Calculated properties

We ran DFT (PBEsol) on Ta3VO10 [Pm] (+0.75% biaxial strain in the (100) plane) and found that its lowest Γ-point phonon frequency excluding acoustic modes (imaginary reported as negative) is -158.1 cm⁻¹.
When palladium thiophosphate [P-3m1] (-1% biaxial strain in the (0001) plane) is calculated with PBE+D3(BJ), the lowest Γ-point phonon frequency excluding acoustic modes (imaginary reported as negative) is 78.89 cm⁻¹, the average ε∞ is 7.357 and the long-wavelength index of refraction (isotropic average) is 2.712.